Calculated properties

We ran r2SCAN meta-GGA on a neutral O vacancy (6-fold site) in BaCaTa2O6 in P4/mmm (30-atom cell) and found that its mean outward relaxation of the nearest neighbours around the defect is -0.023 angstrom and its maximum atomic displacement in the host lattice is 0.112 angstrom.
When a free-standing 2D crystal of WMoS3Se in C2/m (3 monolayers) is calculated with HSEsol, the conduction-band effective mass is 0.43 mₑ.
We ran r2SCAN+SOC on the (101) surface of Nb5VW4 in P4/mmm (9.4 Å film) and found that its WF is 3.84 eV.
When Ru substituting for Rh in TiVRhGa in F-43m (substitution level 1/8) is calculated with r2SCAN+rVV10, the calculated ε(lowest unoccupied) − ε(highest occupied) is 0.000 eV.
We ran OFR2 on Sb substituting for Ir in B2 IrAl (substitution level 1/16) and found that its energy of substitution is 5.21 eV.
When the (110) facet of SrMg2Bi2 in C2/m (9.0 Å thick) is calculated with v2-sregTM, the electron affinity is 3.57 eV.
We ran r2SCAN meta-GGA on a neutral vacancy on the N sublattice (site 3 of 4) in ordered In0.75Al0.25N in Pc (32-site supercell) and found that its calculated width of the largest electronic gap close to EF is 1.768 eV and its calculated ε(lowest unoccupied) − ε(highest occupied) is 0.000 eV.
We ran r2SCAN meta-GGA on V5SeS3 in Cm and found that its average DOS within approximately ±0.4 eV of the Fermi level is 0.618 states/eV per atom and its mixing enthalpy with respect to I4/m V5Se4 and I4/m V5S4 is 4.225 meV per atom.
When the (10-10) facet of TiRhP in P-62m (16.2 Å thick) is calculated with HSEsol, the calculated energy gap is 0.00 eV.
When Sc8Ir2Cu3AuIn2 in Pm is calculated with HSE06 hybrid DFT, the calculated energy gap is 0.00 eV.
We ran DFT (PBEsol) on TiAlN in I-4m2 and found that its wavenumber of the lowest-lying optical phonon at the Brillouin zone centre (negative if imaginary) is 144.6 cm-1.
When the (11-20) facet of BaAuGa2 in R-3m (6.6 Å thick) is calculated with r2SCAN meta-GGA, the average DOS within approximately ±0.2 eV of the Fermi level is 0.465 states/eV per atom.
We ran MS-B86bl on InGa3AlP5 in Cm and found that its reciprocal of the direction-averaged inverse hole effective mass is 0.400 mₑ.
When the (010) surface of AgZnInTe3 in Cm (4.5 Å film) is calculated with HSE06 hybrid DFT, the calculated energy gap is 2.32 eV.
We ran DFT (PBEsol) on a neutral vacancy on the Fe sublattice in YFe4Ni8 in C2/m (26-atom cell, μi = μi(pure element)) (remark: doubtful: it relaxed to a cell whose proportions differ from the given one's by over 8%) and found that its formation energy E_f is 1.39 eV.
We ran r2SCAN meta-GGA on Sc substituting for Ti in tetragonal BaTiO3 (substitution level 1/8) and found that its energy of substitution is 1.41 eV.
We ran r2SCAN meta-GGA on a neutral As vacancy (site 1 of 3) in Ca2Pt3CuAs4 in P-4m2 (30-atom cell, from the pure elements) (remark: doubtful) and found that its formation energy E_f is 0.63 eV.
We ran r2SCAN meta-GGA on a neutral Al antisite on the Zn site in Ti2ZnAl3 in P6_3/mmc (36-atom cell, μi = μi(pure element)) and found that its formation energy E_f is -0.07 eV.
We ran DFT (PBEsol) on TaCo2B4 in Immm and found that its θD^el is 750.5 K.
We ran DFT (PBEsol) on ScMnPb in P4/nmm and found that its elastic constant C13 is 54.52 GPa, its elastic constant C33 is 129.8 GPa, its elastic constant C44 is 23.10 GPa, its maximum local spin moment is 2.500 Bohr magnetons, its Voigt-Reuss-Hill Poisson ratio ν_VRH is 0.317 and its speed of sound (longitudinal, polycrystalline) is 3.910 km s⁻¹.
We ran WC on KGaTe2 in I-42d (remark: doubtful: it includes the strain energy of another functional's geometry) and found that its E_f is -0.63 eV atom⁻¹.
We ran r2SCAN meta-GGA on the (100) facet of Fe4Ni5 in I4/mmm (15.0 Å thick) and found that its nearest-neighbor distance averaged over all atoms is 2.438 angstrom, its film thickness t from the outermost nuclear positions is 13.96 angstrom and its shortest interatomic distance is 2.385 angstrom.
When a neutral Ru antisite on the Cu site in RuCo2Cu in P4/mmm (32-atom cell, μi = μi(pure element)) is calculated with DFT (PBEsol), the formation energy E_f is -0.34 eV.
We ran r2SCAN meta-GGA on the (001) facet of NbNiGe in I4/mmm (6.4 Å thick) and found that its calculated energy gap is 0.00 eV.
We ran DFT (PBEsol) on Mn substituting for Zr (next to 4 Hf and 8 Zr) in MgHfZr6 in P4/mmm (substitution level 1/24) (remark: doubtful) and found that its total spin magnetic moment of the cell is 3.221 Bohr magnetons.
We ran vdW-DF3-opt1 on Sb substituting for Te (site 2 of 3) in SnSiTe3 in P-1 (substitution level 1/18) and found that its calculated ε(lowest unoccupied) − ε(highest occupied) is 0.000 eV.
We ran r2SCAN meta-GGA on K2H2Co3V2O10 in C2/m and found that its average DOS within approximately ±0.4 eV of the Fermi level is 0.017 states/eV per atom and its maximum local spin moment is 2.625 Bohr magnetons.
We ran MACE-MPA-0 (machine-learned potential) on Sr3MgIn2 in P2/m and found that its arithmetic mean of the Voigt and Reuss shear moduli is 17.95 GPa, its Young's modulus E in the Hill approximation is 43.62 GPa, its Voigt-Reuss-Hill Poisson ratio ν_VRH is 0.215, its speed of sound (longitudinal, polycrystalline) is 3.463 km s⁻¹, its transverse sound velocity vt of the polycrystalline aggregate is 2.087 km s⁻¹ and its θD^el is 210.7 K.
When Rb2PdSSe in Imm2 is calculated with DFT (PBEsol), the conduction-band effective mass is 0.66 mₑ.
When a neutral Si antisite on the C site (next to 2 C) in SiC in Amm2 (48-atom cell, C-rich growth conditions) is calculated with HSE06 hybrid DFT, the formation energy E_f is -0.57 eV.
When Ag substituting for Zn (site 2 of 2) in CdHgZn2Te4 in R3m (substitution level 1/8) is calculated with N12 (remark: doubtful: it includes the strain energy of another functional's geometry), the energy of substitution is 1.01 eV.
When As substituting for Te (site 1 of 3) in MgCd5Te6 in P-4m2 (substitution level 1/12) is calculated with optPBE-vdW (remark: doubtful), the total spin magnetic moment of the cell is 0.407 Bohr magnetons and the maximum local spin moment is 0.086 Bohr magnetons.